First-principles data

DFT-HSE06 predicts that the Al_Si-S_Si associate in diamond cubic Si (Fd-3m) (charge 0, spin 1/2, about Cs symmetry, nucleus: Si with 3 Si at 2.32 Å, with the most spin) (remark: the isotropic part lacks core polarization) has a smallest-magnitude principal value of the ²⁹Si hyperfine tensor of -106 MHz, an intermediate-magnitude principal value of the ²⁹Si hyperfine tensor of -106 MHz and a ²⁹Si A-tensor eigenvalue of greatest magnitude of -230 MHz.
PBEsol ΔSCF on r²SCAN geometries gives Sb_Ga in wurtzite GaN (charge 0, atom: N with 3 Ga at 1.94 to 1.97 Å and 1 Sb at 2.09 Å, 2.1 Å from the defect) (remark: such values missed their lab check) a change in nitrogen 1s binding energy from its perfect-crystal value of 0.05 eV.
r²SCAN with HSE06 band edges predicts that As_Sc in monoclinic ordered Sc0.125Al0.875N (Cm) (alloy with ordered site occupancies) (remark: a further charge may be stable) has a q_max (stable charge states) of 2 e and a minimum stable charge q_min of -2 e.
ωB97X-D3(BJ) predicts that gaseous InCl(OiPr)⁺ (singlet, cation of: chloro(isopropoxo)indium) (remark: the ion is at best metastable) has a q_Hirshfeld(In) of 0.99 e, a q_Hirshfeld(Cl) of -0.05 e and a Hirshfeld partial charge of the isopropoxo ligand of 0.06 e.
DFT-r2SCAN gives Ge-site P at a perfect (undissociated) screw dislocation in cubic Ge (Fd-3m) (Burgers vector 1/2⟨110⟩, line along ⟨110⟩, core structure: glide set, reconstructed with a double period, one defect per 16.1 Å of line) (remark: this method missed its lab check in Si; the clean core has a lower form, which was corrected for; the clean dislocation would itself be charged) a defect–dislocation interaction energy at defect charge q = +1, with attraction counted as positive of 0.19 eV.
LAK + Boltzmann transport with a constant mean free path gives tetragonal PtTl2 (I4/mcm) (r2SCAN lattice parameters and atomic positions) (remark: the same calculation in r2SCAN missed its lab check; a component's sign depends on the scattering that is assumed) an initial slope dρ_H/dB of the ordinary Hall resistivity for B ∥ a at 295 K (negative if electron-like) of -3.85 ×10⁻¹⁰ m³/C, a normal Hall coefficient at 295 K in a weak magnetic field parallel to c (negative for n-type conduction) of -6.83 ×10⁻¹⁰ m³/C and a directionally averaged low-field Hall coefficient R0 at T = 295 K of -4.84 ×10⁻¹⁰ m³/C.
DLPNO-CCSD(T)/CBS//B3LYP-D4 plus ωB97M-V/SMD solvation predicts that acid hydrolysis of the Si–N bond in the silicon nitride cluster model Si(NH2)2(OH)-NHSiH3 by H3O⁺ in aqueous solution (associative attack at 1 molar etchant, with 3 more water molecules included explicitly) (remark: this method missed its lab check) has a Gibbs energy change ΔG for forming the prereaction complex from the separated reactants at 25 °C of -17.9 kJ mol⁻¹, an activation free energy from the separated reactants to the first transition state (Si–O bond formation) at 25 °C of 3.6 kJ mol⁻¹, a relative Gibbs energy of intermediate 1 (adduct, 25 °C, separated reactants = 0) of -16.0 kJ mol⁻¹, a G_rel of the 2nd TS (3 H transfers, T = 25 °C, zero at isolated reactants) of 6.9 kJ mol⁻¹, a G_rel of intermediate 2 (adduct, 25 °C, reference: reactants at infinite separation) of -66.1 kJ mol⁻¹ and a ΔG(isolated reactants → TS3) at 25 °C with the Si-O bond forming in TS3 of -15.4 kJ mol⁻¹.
rev-vdW-DF2 gives a single gallium atom adsorbed on a suspended GaSe monolayer (remark: a carrier spreads over the cell; such values missed their lab check) an E(0/+) - E_VBM of 1.52 eV, an E_CBM - E(0/+) of 0.34 eV, an ε(+1/0) vs. vacuum of -4.50 eV, an E(-/0) - E_VBM of 1.95 eV, an E_CBM - E(-/0) of -0.08 eV and an ε(0/-1) vs. vacuum of -4.07 eV.
optB88-vdW//rev-vdW-DF2 gives TiCpCl3 adsorbed on Al-terminated Al3Ti(110) (remark: the same calculation in rev-vdW-DF2 missed its lab check on binding energies) an adsorption free energy in the harmonic approximation at 200 °C and 10 Pa of 0.22 eV, an adsorption free energy in the harmonic approximation at 300 °C and 10 Pa of 0.48 eV and an adsorption free energy in the harmonic approximation at 400 °C and 10 Pa of 0.73 eV.
r²SCAN + a Boltzmann size-effect model gives CaCu5 (P6/mmm) ((10-10) top surface, current in that plane and perpendicular to [0001], single crystal with fully diffuse surfaces) (remark: not checked against measurements; its bulk resistivity comes from a calculation that missed its lab check) a square-wire resistivity at 295 K and 5 nm linewidth of 26.5 μΩ-cm, a square-wire resistivity at 295 K and 10 nm linewidth of 17.0 μΩ-cm and a square-wire resistivity at 295 K and 20 nm linewidth of 12.1 μΩ-cm.
r²SCAN with semicore states gives an O atom (bonded to 3 In and 1 Zn at 2.12 to 2.23 Å) in amorphous In-Ga-Zn oxide (In:Ga:Zn = 3:1:1) (defect-free, quenched sample 1) (remark: such values missed their lab check; a learned potential made the glass) a nuclear quadrupole coupling constant C_Q of ¹⁷O of -2.04 MHz.
DFT-r2SCAN gives zinc diffusing interstitially in tetragonal MoSi2 (I4/mmm) (remark: not checked against measurements) a migration barrier within the (001) plane of 2.40 eV and an activation energy for migration in three dimensions of 3.30 eV.
rev-vdW-DF2 gives CH2NH* → CH2N* + H* on the Mo/N-terminated β-Mo2N(001) surface a nitrogen-hydrogen distance in the activated complex (bond being broken) of 1.52 Å, an imaginary frequency of the transition state (magnitude, rigid slab) of 1205 cm^-1, a q_ads(TS), net Bader charge of -1.00 e and a zero-point vibrational energy correction to the forward reaction barrier of -0.19 eV.
ωB97M-V//ωB97X-D3(BJ) gives the gas-phase dissociative ionization e⁻ + BMe2(OSiMe3) → BMe(OSiMe3)⁺ + CH3 + 2 e⁻ (remark: not checked against measurements) a thermodynamic threshold (T = 0 K) of 9.31 eV.
DFT-r2SCAN gives Cu_Y in bixbyite Y2O3 (site 8a, first coordination shell 6 × O, average site–O distance 2.28 Å) (remark: the spin is unsure) a number of unpaired electrons in the +2 charge state of 0.0, a number of unpaired electrons in the +1 charge state of 1, a number of unpaired electrons in the 0 charge state of 2, a number of unpaired electrons in the -1 charge state of 1, a number of unpaired electrons in the -2 charge state of 0.0 and an on-site magnetic moment of Cu in the +1 charge state, integrated over the PAW sphere of 0.40 Bohr magnetons.
LC-ωPBE-D3(BJ)/SMD//B3LYP-D4 gives the reaction of NH3 with Si(GeH3)(OH)2–GeH3 (model compound for SiGe) that cleaves the Si–Ge linkage in aqueous solution (associative attack at 1 molar etchant, with 3 more water molecules included explicitly) (remark: this method missed its lab check; in ωB97M-V/SMD it lies below a neighboring minimum, so is no barrier from that side; the vibrations don't confirm a saddle) a Gibbs energy of the Si–Ge cleavage transition state (TS2) at 25 °C measured from the reactants at infinite separation of 86.1 kJ mol⁻¹.
rev-vdW-DF2 predicts that Al-terminated RuAl(100) with an adlayer of CH3O (periodic surface cell of 1.07 square nanometres) (remark: not checked against measurements; the surface itself rearranges) has a Ē_f per adsorbate (θ = 9.3 nm⁻², zero of energy: CH4(g), H2O(g), H2(g)) of -0.14 eV.
LAK on r²SCAN geometries predicts that InAs (F-43m) with Mg on 1.56% of the In sites (2.8×10²⁰ cm⁻³) (periodic array of neutral dopants, at the undoped r2SCAN+rVV10 lattice, no spin-orbit coupling) (remark: the same calculation in HSE06 missed its lab check) has an optical band gap widening of 0.264 eV, an optical (conductivity) effective mass of holes of 0.493 m0 and a Drude plasma frequency of 0.881 eV.
HSE06-D3//r²SCAN+rVV10 gives BuPO3H2 adsorbed on α-cristobalite SiO2(101) with 2.4 OSiMe3 and 2.4 OH per nm² (coverage 0.61 × 10¹⁴ cm⁻², molecular state) (remark: not checked against measurements; distant slab atoms move, so it may depend on the cell's size; one of several forms of this termination) an adsorption energy E_ads (negative = exothermic) of -1.30 eV.
ωB97M-V//ωB97X-D3(BJ) gives the gas-phase dissociative ionization e⁻ + TeMeBr → TeMe + Br⁺ + 2 e⁻ (remark: not checked against measurements) a thermodynamic threshold (T = 0 K) of 13.76 eV.
ωB97X-D3(BJ) gives gaseous BMe2(NMe3)⁺ (singlet, cation of: dimethyl(trimethylamine)boron) a q_Hirshfeld(B) of 0.26 e, a Hirshfeld partial charge on each Me ligand of 0.03 e and a Hirshfeld charge on the trimethylamine ligand of 0.68 e.
harmonic transition-state theory on optB88-vdW//rev-vdW-DF2 predicts that Mo(CH3)Br3(a) → MoBr3(a) + CH3(a) on the molybdenum (110) surface (remark: the same calculation in rev-vdW-DF2 missed its lab check on barriers; the path may rise further; only an estimate, as no saddle converged; a reactant or product has no intact minimum; further bonds break past the saddle) has a 200 °C forward rate constant, log10(k/s⁻¹) of 11.8, a 300 °C forward rate constant, log10(k/s⁻¹) of 11.9 and a 400 °C forward rate constant, log10(k/s⁻¹) of 12.0.
LAK on r²SCAN geometries predicts that a Ga atom (bonded to 4 O; 3.64 Å from the defect) at interstitial H (charge +1; as a hydroxyl; nearest metals Ga at 2.3 Å, Zn at 2.7 Å, In at 2.7 Å, Ga at 2.9 Å and In at 2.9 Å) in amorphous In-Ga-Zn oxide (In:Ga:Zn = 1:3:2) (remark: such values missed their lab check; a learned potential made the glass) has a ⁷¹Ga C_Q of -13.5 MHz.
r²SCAN with semicore states predicts that an O atom (bonded to 2 In and 2 Ga at 1.86 to 2.29 Å) in amorphous In-Ga-Zn oxide (In:Ga:Zn = 4:1:1) (defect-free, quenched sample 1) (remark: such values missed their lab check; a learned potential made the glass) has a nuclear quadrupole coupling constant C_Q of ¹⁷O of -2.46 MHz.